r²SCAN+rVV10 predicts that triclinic C12H30Cl2N2NiO6 (space group P-1, no. 2) has a net magnetic moment of 0.0 μB per atom.
DFT (r2SCAN) gives tetragonal CuZn2AlSe4 (space group I-42m, no. 121) a distance to the next valence band of 0.05 eV.